Computed values

formula & space group & system & functional & remark & electron affinity [eV] \\
\hline
Bi$_2$SSe$_2$ & R$\bar{3}$m, No. 166 & free-standing 2D crystal, 2L & DFT (LDA) & - & 5.40 \\
GeBi$_2$Te$_4$ & R3m, No. 160 & free-standing 2D crystal, 1 layer thick & hybrid DFT (HSE06) & doubtful & 4.24 \\
TiPdSi & F-43m & (110) surface, 8.2 Å film & DFT-PBEsol & - & 4.05 \\
BiSbSeS$_2$ & - & free-standing 2D crystal & DFT-PBE & - & 5.18 \\
indium gallium antimonide (In$_2$Ga$_3$Sb$_5$) & Imm2, No. 44 & (100) slab, 4.4 Å thick layer & DFT-PBEsol & - & 3.87 \\
Ge$_3$H & - & free-standing 2D crystal & DFT (r2SCAN) & - & 3.80 \\
BiSbTe3 & P2/m & sheet, 1 layer & HSE06@PBE & - & 4.03 \\
hafnium zirconium sulfide (HfZrS$_6$) & Pm, No. 6 & free-standing 2D crystal, 1 layer thick & PBE0@PBE & doubtful & 4.13 \\
O1-NiO$_2$ & - & free-standing 2D crystal, 1 layer thick & DFT (r2SCAN) & - & 7.15 \\
KNa$_2$SbS$_4$ & I$\bar{4}$2m, No. 121 & (001) slab, 3.9 Å thick layer & DFT-PBEsol & - & 3.82 \\
zinc-blende SiGe & F-43m & (110) surface, 3.9 Å film, hydrogen-capped & WC & - & 2.71 \\
indium aluminum arsenide (In$_2$AlAs$_3$) & Imm2, No. 44 & (100) slab, 8.4 Å thick layer & PBE+D3(BJ) & - & 3.89 \\
BiSb3Se2Te4 & Cm & sheet, 1 layer & r2SCAN+D3(BJ) & - & 4.28 \\
Ge$_2$STe & Cm, No. 8 & (010) slab, 4.0 Å thick layer & revPBE & - & 3.74 \\
BaZnOS & Cmcm, No. 63 & (100) slab, 7.8 Å thick layer & optB88-vdW & - & 2.02 \\
magnesium zinc oxide (Mg$_5$ZnO$_6$) & P31m, No. 157 & (10$\bar{1}$0) slab, 5.0 Å thick layer & DFT-PBE & - & 2.82 \\